Computed values

AgK2F5 (P4/mmm) | LDA (remark: doubtful: it includes the strain energy of another functional's geometry) | energy of formation -2.16 eV/atom
Cu4SmLaMg2 (P-6m2), superlattice with 1/1 periodicity | SevenNet-0 (machine-learned potential) | energy of formation -0.21 eV/atom
Al2Co2SiGe (P4/nmm), superlattice with 2/2 periodicity | PET-OMat-S (machine-learned potential) | volume 13.8 Å³/atom
In2Ni (I4/mcm) | r2SCAN | volume 18.6 Å³/atom
Co2Mn2SiGe (P-6m2), superlattice with 1/1 periodicity | HSEsol | net moment 1.47 μB/atom
Mo2MnMgO8 (P-1), superlattice with 2/2 periodicity | r2SCAN (remark: not the ground state; doubtful) | hole mass (harmonic mean over directions) 4.355 m_e
FePd2Ag (P4/mmm) | PBEsol | density of states within about 0.4 eV of the Fermi level 0.708 states/eV per atom | spin polarisation near the Fermi level -51.92 % | largest spin moment on one atom 2.974 μB | magnetocrystalline anisotropy (positive for an easy axis) -0.043 meV/atom | magnetocrystalline anisotropy per volume (positive for an easy axis) -0.475 MJ/m³ | orbital moment of the most magnetic element 0.064 μB
Re4TaTi (F-43m) | TM | density of states within about 0.4 eV of the Fermi level 1.107 states/eV per atom